Computed values

AgCd2GaS3Se [Cm] by HISS (remark: doubtful: it includes the strain energy of another functional's geometry) => mixing energy relative to AgCd2GaS4 and AgCd2GaSe4 in the I-42m structure 3.800 meV/atom